crystal; symmetry; system; theory; remark; result
ScZr12Al3; P4/mmm, #123; neutral V_Al (site 2 of 2), periodic cell with 32 atoms; r2SCAN; -; "average nearest-neighbor outward relaxation at the defect site 0.009 Å; maximum host-atom displacement Δr_max 0.046 Å"
Au3Sn4(100) slab; C2/m, #12; slab thickness = 3.8 Å; HSE06; doubtful: it includes the strain energy of another functional's geometry; specific surface energy 0.72 J m-2
YLu5Ru4Ni2; I4/mmm; -; PET-OMat-S (machine-learned potential); -; E_f -0.46 eV atom⁻¹
BaTeS3(001) slab; Pnma, #62; slab thickness = 22.0 Å; WC; -; EA 2.78 eV
La2Ta2O5Se2; I4/mmm; (101) surface, 12.0 Å film; SOGGA; -; WF 2.35 eV
MgZn2Te3; Cc; (010) surface, 13.2 Å film; HSE06; -; theoretical minimum direct energy gap 2.751 eV
PtCu2Al; F-43m; (110) surface, 4.2 Å film; HSE06; -; theoretical electronic band gap 0.00 eV
ScCr2W3; Cm; -; PET-OMat-S (machine-learned potential); -; "arithmetic mean of the Voigt and Reuss shear moduli 77.44 GPa; isotropic Young's modulus in the Voigt–Reuss–Hill (VRH) scheme 206.5 GPa; Γ-point frequency of the computational cell's topmost phonon branch 306.3 cm-1; energy relative to the composition-weighted average of ScCr5 and ScW5 in their C2/m forms -3.612 meV per atom; Poisson's ratio (Voigt–Reuss–Hill average) 0.333; vL (polycrystal) 4.929 km/s"
TbAl2Ge2; P-3m1; (11-20) surface, 4.2 Å film; CHGNet 0.3.0 (machine-learned potential); -; specific surface energy 0.65 J m-2
PtNiS4; P2/m; sheet, 2 layers; LDA; -; ionization potential 5.81 eV
Li3SbNi2O6; C2/m, #12; neutral Li_Ni, 36 atoms per supercell, pure elements as reference; r²SCAN+rVV10; doubtful: it includes the strain energy of another functional's geometry; formation enthalpy -1.11 eV
TiHf2NbO8; P1, #1; neutral V_O (site 4 of 4), 36 atoms per supercell, pure elements as reference; r2SCAN; doubtful: it includes the strain energy of another functional's geometry; formation enthalpy 6.21 eV
wurtzite-stannite CZGS; -; Te_S (site 2 of 3), 1 in every 16 substituted; PBEsol; -; energy of substitution 1.22 eV
Sc8BiSbSe6; Cmmm; -; PBEsol; -; E_f -1.44 eV atom⁻¹
Ga3Al3P5Sb; Cm, #8; neutral Al_i, 36 atoms per supercell, pure elements as reference; MS0; doubtful: it includes the strain energy of another functional's geometry; formation enthalpy 3.53 eV
Ga4N2PAs; Pm, #6; neutral V_P, 32 atoms per supercell, pure elements as reference; LDA; doubtful: it includes the strain energy of another functional's geometry; formation enthalpy 0.98 eV